Calculated properties

DFT-r2SCAN predicts that C at the Σ27 (115)[1-10] symmetric tilt grain boundary in fcc Cu (solute coverage 1.0 atoms/nm²) (remark: this method missed its lab check; may depend on the cell's size) has a lowest segregation energy E$_{seg}$,min with respect to the most stable solute site in bulk Cu (negative if bound) of -0.55 eV.